First-principles data

| Formula | Symmetry | Case | Functional | Ionization potential [eV] |
|---|---|---|---|---|
| Pb2SSe | P4/mmm | (110) surface, 9.0 Å film | PW91 | 4.33 |